Computed values

According to DFT-LDA, Al2LuLaO6 [No. 155] has a formation energy from the elements of -3.6 eV/atom.
At the SevenNet-0 (machine-learned potential) level, Hg3CdS3Se [No. 160] shows a formation energy from the elements of -0.1 eV/atom.
At the PET-MAD-S 1.6 (machine-learned potential) level, Ag2MgGeSe4 [No. 1] shows a formation energy from the elements of -0.5 eV/atom.
According to SevenNet-0 (machine-learned potential), WTaSi4C6 [P3m1] has a formation energy from the elements of -0.1 eV/atom.
According to GGA-PBEsol, Na2ScPSe2S2 [P2/m] has a formation energy from the elements of -1.0 eV/atom.
At the HSE level, Al4NiYGe2 [No. 166] shows a formation energy from the elements of -0.6 eV/atom.
According to HSE, AgSr5 [No. 123] has a formation energy from the elements of -0.1 eV/atom.
At the r²SCAN level, Al2In3P4As [No. 160] shows a formation energy from the elements of -0.5 eV/atom.